Simulation summary

CuAu-ordered InAlAs$_2$, +2.4% biaxial (001) strain at constant perpendicular cell length by GGA-PBEsol => electron effective mass m* 0.03 m0